{"compound": "Nb", "space_group": "Im-3m, no. 229", "system": "Ir on Nb's site at the 1/2⟨111⟩ edge dislocation, Burgers vector 1/2⟨111⟩, line along ⟨112⟩, glide plane (110), one defect per 8.0 Å of line", "method": "RPBE on PBEsol geometries", "remark": "the same calculation in r2SCAN missed its lab check in other metals", "defect–dislocation binding energy, positive for attraction [eV]": 0.07}
{"compound": "c-Si", "system": "F(i)–Sb(Si) center, net spin 0 μB at charge +2 and 1 μB at charge +1", "method": "r2SCAN", "remark": "one charge is never the lowest (negative U); the pair isn't bound at some charges; from an extrapolated curve; such values missed their lab check", "reorganisation energy λ for q = +1, starting at the q = +2 equilibrium geometry [eV]": 0.04, "Huang–Rhys factor on the q = +1 potential energy surface, starting from the q = +2 structure": 3.0}
{"compound": "gas-phase protolysis Pt(MeCp)(CH3)3 + PH3 → Pt(MeCp)(CH3)2(PH2) + CH4", "method": "PW6B95-D3(BJ)//ωB97X-D3(BJ)", "remark": "the same calculation in ωB97M-V missed its lab check on transition metals' reaction enthalpies", "H(products) − H(reactants) at 298 K [kJ mol⁻¹]": -92.6}
{"compound": "amorphous In2O3", "system": "In atom (bonded to 5 O; 3.39 Å from the defect) at an O vacancy holding one H (charge -1; as H on metal; the missing O was bonded to 3 In; nearest metals In at 1.7 Å, In at 1.9 Å, In at 2.2 Å, In at 3.3 Å and In at 3.7 Å)", "method": "r2SCAN", "remark": "not checked against measurements; a learned potential made the glass; the structure isn't a minimum in HSE06; it may ionize in a larger cell; metals trap two of the electrons, and in HSE06 such forms are almost never as stable as charge +1; without the cell's charged background, about 0.2 eV higher per unit of positive charge; with the core hole its sign may differ", "In 1s XPS binding energy shift (initial-state approximation) referenced to the mean of all In sites in the defect-free film [eV]": -0.06, "In 1s binding energy shift without final-state effects, relative to the same atom in the absence of the defect [eV]": 0.17}
{"compound": "rutile SnO2", "system": "Au(Sn) center, charge 0, spin 1/2, about C2h symmetry, nucleus: O with 1 Au at 2.03 Å and 2 Sn at 2.07 to 2.10 Å, 2.03 Å from the atom with the most spin, mean of 2 alike", "method": "HSE06", "¹⁷O isotropic hyperfine coupling constant [MHz]": -16.4, "¹⁷O anisotropic hfi parameter (A∥ − a)/2 [MHz]": -5.58, "eQV_zz/h at the ¹⁷O nucleus [MHz]": 9.31, "asymmetry of the EFG tensor": 0.72, "atomic spin population (Voronoi partitioning) [electrons]": 0.030, "net s-electron spin within the atom's projector augmented-wave sphere [electrons]": 0.002}
{"compound": "Co/Si-terminated (110) face of CoSi2 with one hafnium atom substituted at a top-layer cobalt site", "system": "Hf relaxes off the site", "method": "rev-vdW-DF2", "h_Hf above the clean-surface top atomic plane [Å]": 0.81, "off-site displacement of Hf [Å]": 0.81, "distance from the hafnium atom to its nearest silicon neighbor [Å]": 2.66, "QTAIM charge of Hf [e]": 1.16, "largest shift in a host atom's position [Å]": 0.30}
{"compound": "a-ZnSnO3", "system": "reaction Zn-O + H2O → Zn-OH + H-O of one molecule with one Zn-O bond, at one 1.99 Å bond picked as typical, with the attacked Zn bonded to 4 O, and the leaving O to 4 Zn at angles of 90°, 109° and 113° to the bond", "method": "transition-state theory on r²SCAN+rVV10", "remark": "not checked against measurements; a learned potential made the glass; other bonds change too; includes the molecule's move from another atom, where it may react more easily; rough, as the saddle's unstable mode wasn't resolved; no tunnelling or back reaction", "log10 prefactor (s⁻¹, incl. ZPE term, 25 °C)": 13.9, "log10 prefactor (s⁻¹, incl. ZPE term, 400 °C)": 13.3, "log10 prefactor (s⁻¹, incl. ZPE term, 900 °C)": 13.1}
{"compound": "gas-phase proton-transfer reaction BH2Br + H2 → BH3 + HBr", "method": "PW6B95-D3(BJ)//ωB97X-D3(BJ)", "remark": "the same calculation in ωB97M-V missed its lab check on activation energies", "H(TS) − H(separated reactants) at 298 K on the singlet (S = 0) surface [kJ mol⁻¹]": 85.3}
{"compound": "α-cristobalite SiO2(101) slab bearing 4.9 single silanols (≡Si-OH) per square nanometer of surface", "system": "band of the O-H stretch of hydrogen-bonded OH bonded to Si (one mode per cell) at the reacting site after the step O-HfCl3* + iPrOH → O-HfCl2(OiPr)* + HCl (earlier: HfCl4 binds at O-H and loses Cl as HCl), 1.6 nm² cell", "method": "rev-vdW-DF2", "remark": "the product may have lower forms", "bond length averaged over the stretching bonds [Å]": 0.985}
{"compound": "an antiparallel bilayer of GeI2 in AbC AcB stacking", "system": "sites lettered from the bottom, anions in capitals", "method": "HSE06 on r²SCAN+rVV10 geometries", "remark": "not checked against measurements", "theoretical electronic band gap [eV]": 2.71}
{"compound": "4H-SiC", "space_group": "P63mc", "system": "Cl on C's site next to vanadium (V, which isn't a vacancy) on Si's site, 4H polytype, charge +3, spin 1/2, on the quasi-cubic site of C and the quasi-cubic site of Si, about Cs symmetry, nucleus: C with 4 Si at 1.94 to 2.01 Å and 1 V at 2.22 Å, 2.22 Å from the atom with the most spin", "method": "r²SCAN on HSE06 geometries", "atomic spin population (Voronoi partitioning) [electrons]": 0.021}
{"compound": "the reaction Rh(EtCp)* + O* → Rh* + cyclo[C(CH2CH3)CH(O)CHCHCH]* on Rh(100)", "method": "harmonic transition-state theory on r²SCAN+rVV10//rev-vdW-DF2", "remark": "the same calculation in rev-vdW-DF2 missed its lab check on barriers; the saddle is only one stage's, and another may be higher; DFT didn't follow the whole path", "log10 of the forward rate coefficient in s⁻¹ per surface site at 200 °C, for unit coverages of the reactants": -8.5, "log10 of the forward rate coefficient in s⁻¹ per surface site at 300 °C, for unit coverages of the reactants": -4.9, "log10 of the forward rate coefficient in s⁻¹ per surface site at 400 °C, for unit coverages of the reactants": -2.4, "log10(k_rev/s⁻¹) at 300 °C, per site at unit coverages": 0.8}
{"compound": "bare rutile TiO2(110)", "system": "etch step CHF3(g) → CHF2 (on 1 O and 1 Ti) + F (on 1 Ti) (CHF3 breaking its C-F bond), 1.15 nm² cell", "method": "rev-vdW-DF2//r²SCAN+rVV10", "remark": "not checked against measurements; sensitive to the slab's thickness", "E_ads before reaction (negative = bound) [eV]": -0.47, "energy of the product relative to the separated reactants [eV]": -1.64}
{"compound": "Pt diffusing along the (10-12)[1-210] STGB of hcp Ru", "method": "r2SCAN", "remark": "this method missed its lab check", "migration energy of the Pt–vacancy pair on Ru sites along [1-210] [eV]": 2.62, "migration energy of the Pt–vacancy pair on Ru sites along [10-1-1] [eV]": 2.91}
{"compound": "Dy2O3", "space_group": "Ia-3, no. 206", "system": "Sr(Dy) center, on the 8a site with 6 O neighbours at a mean 2.28 Å", "method": "HSE06", "remark": "not checked against measurements", "q_max (stable charge states) [e]": 1, "minimum stable charge state [e]": -1}
{"compound": "bare (110)-oriented Mo", "system": "band of the C-H stretch of CH3 bonded to C (the higher in wavenumber of 2 such; one mode per cell) at the reacting site after the step ZnEt2 → ZnEt* + Et*, 1.1 nm² cell", "method": "rev-vdW-DF2", "remark": "such values missed their lab check in r2SCAN+rVV10; the product may have lower forms", "harmonic vibrational frequency [1/cm]": 2963}
{"compound": "monoclinic ZrO2", "space_group": "P21/c, no. 14", "system": "H(i)–La(Zr) center, charge +1, spin 1/2, about C1 symmetry, nucleus: Zr with 7 O at 2.01 to 2.37 Å, 2.13 Å from the atom with the most spin", "method": "HSE06", "remark": "a lower, rearranged state exists; the isotropic part lacks core polarization", "⁹¹Zr anisotropic hyperfine coupling constant b (A∥ = a + 2b) [MHz]": -1.21}
{"compound": "aqueous cleavage of the Ge-Ge bond of Ge(OGeH3)(GeH3)2-GeH3 (a cluster model of germanium under its native oxide) by HF", "system": "3 further explicit waters, etchant at 1 mol/L, direct path with no adduct", "method": "r²SCAN-D4/SMD//B3LYP-D4", "remark": "this method missed its lab check; ωB97M-V's barriers for Ge and SiGe are far above those from measured etch rates", "Gibbs energy of activation at 25 °C taken as the largest increase from the reactants or any preceding minimum [kJ mol⁻¹]": 135.5, "base-10 logarithm of the per-bond Eyring rate in s⁻¹ at 25 °C and an etchant concentration of 1 mol L⁻¹": -10.9}
{"compound": "antipolar orthorhombic (Pbca) HfO2 with Y on 6.25% of the cation sites and compensating vacancies on 1.56% of the O sites", "system": "clamped to the polar phase's (111) plane at +3% biaxial strain, in its own lowest orientation, one quasi-random Hf30Y2O63 cell", "method": "r²SCAN+rVV10", "V per cation [Å3]": 34.55, "σin-plane, mean (+ tensile, − compressive) [GPa]": 10.3}
{"compound": "rock salt AlN with Ga on 4.17% of the cation sites and Y on 4.17% of the cation sites", "system": "stress-free, one quasi-random Al44Ga2Y2N48 cell", "method": "r²SCAN+rVV10", "remark": "not checked against measurements", "a [Å]": 4.092}
{"compound": "fluorinated monoclinic ZrO2(-111), with 18.0 F per nm²", "system": "reaction Zr* + 4 F* + 3 C2H6(g) → Zr vacancy + ZrF(C2H5)3(g) + 3 HF(g) at a top Zr atom (originally bonded to 6 F; already out on the surface, 6.4 Å from its lattice site), in a rebuilt form of the surface, 1.33 nm² cell", "method": "ωB97M-V//r²SCAN+rVV10", "remark": "r2SCAN+rVV10 missed its lab check on which materials etch; the last uptake includes an O atom's return to its site; the surface has many rebuilt forms, and lower ones may exist; the surface is metastable, as it has a lower form", "overall energy of reaction per atom etched [eV]": 10.05}
{"compound": "wurtzite AlN", "space_group": "P63mc, no. 186", "system": "Sc(Al)–Ca(Al) center, charge 0, spin 1/2, about C1 symmetry, nucleus: N with 4 Al at 1.85 to 1.90 Å, 2.78 Å from the atom with the most spin", "method": "PBEsol on HSE06 geometries", "a_iso(¹⁴N) [MHz]": 2.30, "nitrogen-14 anisotropic hyperfine parameter (A∥ − a)/2 [MHz]": 4.13, "quadrupolar coupling constant CQ for nitrogen-14 [MHz]": -0.14, "atomic spin population (Voronoi partitioning) [electrons]": 0.077}
{"compound": "amorphous In-Ga oxide (In:Ga = 1:5)", "system": "O atom (neighbours Ga at 1.86 Å (which has 5 O), Ga at 1.89 Å (5 O), Ga at 1.91 Å (4 O)), defect-free, quenched sample 6, 1 eV broadening, energy scale calibrated to ZnO's measured peak", "method": "LAK with a full core hole on r²SCAN geometries", "remark": "such values missed their lab check; a learned potential made the glass", "O K-edge absorption onset at a cross section of 0.25 Mb [eV]": 532.89, "O K-edge XAS intensity-weighted average energy (IWAE, 528–548 eV) [eV]": 538.69, "O K-edge NEXAFS peak position (1st of 3) [eV]": 534.9, "O K-edge photoabsorption peak location (no. 2 of 3) [eV]": 540.0, "O K-edge absorption peak energy (3rd of 3 peaks) [eV]": 545.2}
{"compound": "β-Si3N4 (0001) with surface densities of 6.0 nm⁻² for NH2 and 6.0 nm⁻² for NH", "system": "O atom (in a molecule with no bond to the surface; bonded to C; one of 6 alike) of intact adsorbed dicobalt hexacarbonyl tert-butylacetylene, coverage 0.67 per nm²", "method": "r²SCAN+rVV10", "d_O-C [Å]": 1.14, "height h above the top non-H atom of the adsorbate-free slab [Å]": 2.8}